DFT results

At the r²SCAN level, the (010) surface of Sn3GeSi2 (Cm) (6.4 Å film, hydrogen-capped) shows an electron affinity (EA) of 3.25 eV.

At the GGA-PBEsol level, AsNaRb2(10-10) surface (No. 194) (9.3 Å film) shows an electron affinity (EA) of 2.26 eV.

At the DFT-LDA level, H4K2Pt(100) surface (No. 136) (11.1 Å film) shows an electron affinity (EA) of 2.06 eV.

At the r2SCAN+D3(BJ) level, a sheet of Re2SSe3 (P-1) (1 layer) shows an electron affinity (EA) of 4.12 eV.

According to r2SCAN+SOC, a 2D slab of PtSe8SnTi2 (No. 12) (2 layers) has an electron affinity (EA) of 5.44 eV.

At the BEEF-vdW level, CKNSe(010) surface (No. 14) (11.2 Å film) shows an electron affinity (EA) of 2.23 eV.

At the HSEsol level, CGe2Si5(010) surface (No. 8) (3.7 Å film) shows an electron affinity (EA) of 4.47 eV.

At the GGA-PBEsol level, the (010) surface of Mg2CdTe3 (Cc) (20.5 Å film) shows an electron affinity (EA) of 3.78 eV.

According to HSE, the (110) surface of RbAuSeS2 (C2/c) (10.9 Å film) has an electron affinity (EA) of 3.06 eV.

According to HISS, the (11-20) surface of Li2ZrF6 (P-31m) (10.0 Å film) has an electron affinity (EA) of 1.46 eV.

According to rVV10, a 2D slab of HgSe2Sn (No. 160) (1 layer) (remark: doubtful) has an electron affinity (EA) of 4.75 eV.

At the HSE06+D3 level, a sheet of In2SeS (P63mc) (1 layer) (remark: doubtful) shows an electron affinity (EA) of 4.22 eV.

At the r2SCAN+D4 level, the (010) surface of Ga2AlB2P5 (Cm) (3.5 Å film) shows an electron affinity (EA) of 3.91 eV.

According to optB88-vdW, BMg3N3(110) surface (No. 123) (6.5 Å film) has an electron affinity (EA) of 3.50 eV.

At the HSE level, Ba3Cu2O5(010) surface (No. 71) (6.1 Å film) shows an electron affinity (EA) of 2.73 eV.

According to r²SCAN, Pb3Se2Te(11-20) surface (No. 164) (8.8 Å film) has an electron affinity (EA) of 3.54 eV.